{"compound": "ordered Mg0.25Cd0.75S0.75Se0.25", "space_group": "#8", "method": "r2SCAN", "me* [mₑ]": 0.18}
{"compound": "ordered RbBa0.5Sr0.5Sb", "space_group": "#115", "method": "LDA", "me* [mₑ]": 0.21}
{"compound": "Mo2S3Te", "space_group": "Pm", "method": "rev-vdW-DF2", "me* [mₑ]": 0.69}
{"compound": "ordered Hf0.75Ti0.25RhSb", "space_group": "#215", "method": "r2SCAN", "me* [mₑ]": 0.67}
{"compound": "TiSnS4", "space_group": "I-4", "method": "r2SCAN", "me* [mₑ]": 0.68}
{"compound": "Cd6BeSeTe6", "space_group": "#160", "method": "PBEsol", "me* [mₑ]": 0.08}
{"compound": "ordered Cd0.6Zn0.4Se0.4Te0.6", "space_group": "#44", "method": "rev-vdW-DF2", "me* [mₑ]": 0.05}
{"compound": "Bi3ScSe4Cl4", "space_group": "#8", "method": "r2SCAN+D3(BJ)", "me* [mₑ]": 0.32}